DFT results

We ran PBEsol+DMFT on tetragonal Ga3Co2Mn in #123 (ε_biax = -3.6% in the (110) plane, all other strains zero) and found that its largest lasting moment of a d shell in the paramagnet is 2.313 μB and its largest instantaneous moment of a d shell is 2.811 μB.